Calculated properties

| compound | space group | system | method | remark | result |
|---|---|---|---|---|---|
| beta-silicon nitride | - | complex of a P-on-Si substitution and a Ge-on-Si substitution (PSi–GeSi), spin-1/2 center with charge 0 and roughly C1 symmetry | PBEsol on HSE06 geometries | this charge is never the stable one | total spin-up minus spin-down population of the Ge atoms 0.33 electrons; total spin-up minus spin-down population of the N atoms 0.47 electrons; total spin-up minus spin-down population of the P atoms 0.05 electrons; total spin-up minus spin-down population of the Si atoms 0.15 electrons |
| bare β-Ga2O3(010) | - | ordered monolayer of the thiol C8H18S (R-SH → RS* + H*, R = octyl, H* on a surface anion), 4.37 molecules per nm², 3 per cell | rev-vdW-DF2 | - | count of tail torsion angles in the gauche state 0 per cell; average number of bonds formed with the substrate 1.33 per molecule; average distance from the adsorbate's S to the surface Ga atoms it is bonded to 2.34 Å |
| TaB2 | P6/mmm | Rh on Ta's site | optB86b-vdW on r²SCAN geometries | not checked against measurements | solution energy of Rh relative to bulk Rh and bulk Ta 1.81 eV |
| amorphous InGaZnO_x (In/Ga/Zn molar ratio 3/2/1) | - | Zn atom (bonded to 5 O; 2.48 Å from the defect) at an O vacancy (charge 0; the missing O was bonded to 1 In, 2 Ga and 1 Zn; nearest metals Ga at 1.8 Å, In at 1.8 Å, Zn at 2.5 Å, Ga at 2.5 Å and Ga at 3.5 Å) | DFT-r2SCAN | such values missed their lab check; a learned potential made the glass | C_Q(⁶⁷Zn) 26.4 MHz; electric-field-gradient (EFG) asymmetry η 0.54 |
| beryllium- and germanium-codoped wurtzite GaN, with 12.5% and 12.5% of cation sites occupied, respectively | - | cell and ions relaxed to zero stress, single Ga36Be6Ge6N48 SQS cell | r²SCAN+rVV10 | - | average effective coordination number of N 3.9; average first-shell bond length of N 1.909 Å |
| gallium zinc oxide (amorphous, 1 Ga per 2 Zn) | - | O atom (bonded to 4 Zn; 3.87 Å from the defect) at an O vacancy with one H 2.1 Å away (charge +1; as H on metal; the missing O was bonded to 3 Ga; the metals nearest to the vacant site are Ga at 1.9 Å, Ga at 2.2 Å, Ga at 2.4 Å, Zn at 2.6 Å and Zn at 2.7 Å) | DFT-r2SCAN | not checked against measurements; a learned potential made the glass; without the cell's charged background, about 0.2 eV higher per unit of positive charge; with the core hole its sign may differ | initial-state O 1s core-level binding energy shift relative to the O average in the defect-free film 0.05 eV; defect-induced initial-state shift in the O 1s binding energy of the same atom 0.01 eV |
| HfO2(001) (monoclinic, hydroxylated, bridging OH at 7.6 nm⁻²) | - | surface Hf atom (bonded to 6 O, and to S of the adsorbate; 1.1 Å below the adsorbate-free surface's top heavy atom) beside intact adsorbed H2S, adsorbate coverage of 0.95 per nm² | r²SCAN on r²SCAN+rVV10 geometries | - | Bader charge on Hf in the ground state 2.61 e; Bader charge on core-ionised Hf, counting the hole's positive charge 2.73 e |
| Sb-substituted Si3Ge (P-4m2, 0.521% of Si atoms replaced, dopant density 1.9×10²⁰ cm⁻³) | - | ordered alloy host, neutral dopants in a periodic supercell, site with 2 Si and 2 Ge neighbors, lattice fixed at undoped r2SCAN values, C_2v site, without spin-orbit coupling | TASK on r²SCAN geometries | the same calculation in HSE06 missed its lab check; another form is close in energy, and other methods may prefer it; the sampled k-points may miss some valleys | E_F − E_VBM 1.003 eV; electron optical effective mass 0.448 m_e; bare plasma energy 0.762 eV |
| gaseous Co(CO)(NO)(CNMe) | - | name: carbonyl(methyl isocyanide)(nitrosyl)cobalt | B2GP-PLYP-D3(BJ)//ωB97X-D3(BJ) | not checked against measurements | vertical electron affinity 0.33 eV |
| gallium nitride | - | complex of a Mg-on-Ga substitution and a Mg-on-Ga substitution (MgGa–MgGa), charge -1, spin 1/2, about Cs symmetry, nucleus: Mg with 4 N at 2.00 to 2.14 Å, part of the defect, 2.14 Å from the atom with the most spin | DFT-HSE06 | - | magnesium-25 quadrupole coupling constant eQV_zz/h 14.5 MHz; EFG asymmetry (V_xx − V_yy)/V_zz 0.23; site spin magnetisation (Voronoi-cell integration) 0.018 electrons; net s-electron spin within the atom's projector augmented-wave sphere -0.002 electrons; integrated p spin density inside the atomic PAW sphere 0.005 electrons; d-orbital spin population in the atom's PAW sphere 0.004 electrons |
| gaseous Te(NHMe)(NEtMe) | - | name: (ethylmethylamido)(methylamido)tellurium | binary-encounter-Bethe (BEB) theory on G0W0 levels//ωB97X-D3(BJ) | not checked against measurements | total electron impact ionisation cross-section at 8 eV 0.0451 Å²; total electron impact ionisation cross-section at 10 eV 1.08 Å²; total electron impact ionisation cross-section at 12 eV 2.39 Å²; total electron impact ionisation cross-section at 15 eV 4.88 Å²; total electron impact ionisation cross-section at 20 eV 9.92 Å²; total electron impact ionisation cross-section at 30 eV 16.9 Å² |
| SnS2 | P-3m1 | 1T polytype, in tension along [2-1-10], other stresses relaxed | rev-vdW-DF2 | past the first instability in r2SCAN+rVV10 | true tensile stress at 32.5% strain 10.5 GPa; true tensile stress at 35% strain 9.07 GPa |
| H-Ge(111) surface with each top Ge atom singly terminated | - | etch step (*Ge)GeF3 + HF(g) + HF(g) → *GeH + GeF4(g) + HF(g) (HF breaking the last Ge-Ge back bond, with a second HF as the proton's relay; once the site has reacted with 2 HF), 1.25 nm² surface cell | r²SCAN+rVV10 | this method missed its lab check on barriers; may include the relief of strain in an etched pit; other bonds change too | ΔE‡_rev (from an intermediate) 0.89 eV |
| low quartz (silica) | - | complex of the Na interstitial and a Ga-on-Si substitution (Na_i–Ga_Si), in the q = 0 charge state | DFT-r2SCAN | - | Bader charge of one O atom 1.4 Å from the defect center -1.52 e; Bader charge of one O atom 1.5 Å from the defect center -1.52 e; Bader charge of one Si atom 2.7 Å from the defect center 3.24 e; Bader charge of one O atom 2.7 Å from the defect center -1.49 e; Bader charge of one Si atom 2.8 Å from the defect center 3.25 e; Bader charge of one O atom 2.9 Å from the defect center -1.48 e |
| atomic H adsorbed on Co/Si-terminated CoSi(100) precovered with 3.2 Me-amd per nm² | - | 1.56 nm² cell, Me-amd: N,N'-dimethylacetamidinate | rev-vdW-DF2 | this method missed its lab check on clean surfaces; the layer rearranges into a lower form than its reference | formation energy with H2(g) as the reference state -0.36 eV |
| amorphous In2O3 | - | In atom (bonded to 5 O at 2.00 to 2.25 Å), defect-free, quenched sample 7 | r²SCAN with semicore states | such values missed their lab check, which had only other elements; a learned potential made the glass; the sign means little, as η is near 1 | indium-115 quadrupolar coupling C_Q 246 MHz |
| atomic H on mixed-terminated (Al/Ni) NiAl(110) precovered with 6.4 NH species per nm² | - | surface cell area 0.94 nm² | rev-vdW-DF2 | this method missed its lab check on clean surfaces | formation energy with H2(g) as the reference state -0.37 eV; coverage-induced change in adsorption energy from the clean surface (positive if weaker) -0.07 eV |
| In-doped ZnSe (F-43m, 3.4×10²⁰ cm⁻³, 1.56% of Zn sites substituted) | - | periodically doped with neutral impurities, r2SCAN cell parameters from before doping, excluding SOC | DFT-r2SCAN | not checked against measurements | change in VBM energy due to doping, with the host atom cores as reference -0.014 eV; remaining spectral weight at the top of the valence band 99 %; indium character of the valence band edge 0.1 %; ΔE_C on doping (host-core aligned) -0.081 eV; spectral weight retained by the conduction band edge 94 %; In-projected weight of the conduction-band edge 7.4 % |
| 4H-SiC | P63mc | vacancy of C next to interstitial H, on the quasi-cubic site of C, net spin 1 μB at charge 0 and 0 μB at charge -1 | DD-r²SCAN | such values missed their lab check | photoluminescence linewidth at 0 K for recombination of a valence-band hole with the defect in charge state -1 0.41 eV |
| indium gallium oxide (amorphous, 1 In per 5 Ga) | - | Ga atom (bonded to 4 O; 3.25 Å from the defect) at an O vacancy holding one H (charge -1; as H on metal; the missing O was bonded to 3 Ga; nearest metals Ga at 1.9 Å, Ga at 2.1 Å, Ga at 2.2 Å, Ga at 3.2 Å and Ga at 3.3 Å) | LAK on r²SCAN geometries | such values missed their lab check; a learned potential made the glass; metals trap two of the electrons, and in HSE06 such forms are almost never as stable as charge +1 | C_Q(⁷¹Ga) -16.8 MHz |
| rutile titanium dioxide | - | Cr-on-Ti substitution (CrTi), in the q = +2 charge state | DFT-r2SCAN | such values missed their lab check | initial-state O 1s core-level binding energy shift relative to the pristine crystal for an atom 3.6 Å from the defect center -0.04 eV; initial-state O 1s core-level binding energy shift relative to the pristine crystal for an atom 4.7 Å from the defect center 0.17 eV |
| Si–N bond cleavage in the silicon nitride cluster model Si(OH)F2-NHSiH3 by HF with H3PO4 in aqueous solution | - | extra explicit H2O: 3, etchant: 1 mol/L, preassociated, mechanism: associative | ωB97M-V/SMD//B3LYP-D4 | this method missed its lab check; no saddle was found, so a constrained structure stands in for it | third-step (Si–N bond scission) transition-state electronic energy relative to the reactants at infinite separation -63.6 kJ/mol |
| pristine Co(0001) | - | Mo atom (bonded to O and 4 Cl, and to 2 Co of the surface) of intact adsorbed MoOCl4, adsorbate coverage of 1.19 per nm² | PBEsol ΔSCF on r²SCAN+rVV10 geometries | its lab check passed, but had no case like this; its calibration, in a metal, may not carry over; at best metastable, as a reacted form is lower; about the mean of a spin-split line; less sure for a transition metal in a compound | E_B(Mo 3d5/2) (E_F = 0, calibrated to one experimental line) 228.61 eV |
| amorphous silicon oxycarbide with 9% C and no H | - | - | r²SCAN+rVV10 | the glass is a bond-switching model | specific mass 2.38 g/cc |
| indium gallium oxide (amorphous, 2 In per 1 Ga) | - | O atom (neighbours Ga at 1.90 Å (which has 4 O), Ga at 1.90 Å (4 O), In at 2.08 Å (6 O); 2.56 Å from the defect) at an O vacancy holding one H (charge -1; as H on metal; the missing O was bonded to 1 In and 2 Ga; nearest metals Ga at 1.8 Å, Ga at 2.0 Å, In at 2.4 Å, Ga at 2.8 Å and In at 3.1 Å) | HSE06 on r²SCAN geometries | such values missed their lab check; a learned potential made the glass; it may ionize in a larger cell; metals trap two of the electrons, and in HSE06 such forms are almost never as stable as charge +1 | ¹⁷O C_Q 5.23 MHz; electric-field-gradient (EFG) asymmetry η 0.12 |
| amorphous InGaZnO_x (In/Ga/Zn molar ratio 1/4/1) | - | Zn atom (bonded to 5 O at 2.00 to 2.31 Å), defect-free, melt-quenched sample 3 | r²SCAN with semicore states | such values missed their lab check; a learned potential made the glass | C_Q(⁶⁷Zn) 28.6 MHz |
| cadmium telluride | - | Sb-on-Cd substitution (SbCd), μ_tot(q = +1) = 0 μB, μ_tot(q = 0) = 1 μB | DD-r²SCAN | - | E(1+/0) - E_VBM 1.41 eV; E_CBM - E(1+/0) 0.39 eV |
| NHNH* → 2 NH* on Ir(100) | - | - | rev-vdW-DF2 | this method missed its lab check | forward barrier E_a,fwd, referenced to the adsorbed reactant 0.55 eV; transition-state energy relative to the gas-phase reactant -2.71 eV |
| Ce-substituted Pca2₁ ZrO2, 12.5% of cation sites | - | (111)-oriented film at -2% epitaxial strain, biaxial, one Zr28Ce4O64 special quasirandom structure, uniform switching through the t-phase | r²SCAN+rVV10 | this method missed its lab check; real films switch at far lower fields | intrinsic switching field from the maximum slope of the energy path, forward 7.9 MV/cm; intrinsic coercive field from max. dE/dP along the path, backward switching 5.5 MV/cm |
| free-standing (101)-oriented anatase TiO2 film (I41/amd, 6 cation layers thick) | - | 2×1 in-plane supercell, bare slab, 1 Mg replacing Ti plus 1 O vacancy in a 39 Å² cell, dopants in the film's middle layers | PBEsol on r²SCAN+rVV10 geometries | not checked against measurements | solution energy (taking up rock-salt MgO and giving off rutile TiO2) 1.413 eV per Mg; absolute change in vacuum-level offset upon doping 0.03 eV |
| Si diffusion along the (11-24)[1-100] symmetric tilt grain boundary in hcp Ru | - | - | RPBE | the same calculation in r2SCAN missed its lab check | total activation energy for diffusion along [1-100] 2.45 eV; total activation energy for diffusion along [22-4-3] 2.03 eV; activation energy in the easiest direction minus the bulk value -1.98 eV; segregation-corrected activation energy difference, Q_gb + E_seg − Q_bulk (easiest direction) -3.11 eV |
| Hf(N(CH3)2)3Cp adsorbed on Hf/N-terminated HfN(100) | - | - | rev-vdW-DF2 | some starts fell apart, so it may be short-lived | change in zero-point energy upon adsorption 0.09 eV; Bader charge on the adsorbate (net) -0.76 e; work function change upon adsorption at one adsorbate per 1.54 nm² -0.20 eV; largest harmonic frequency of the adsorbed species 3194 cm⁻¹ |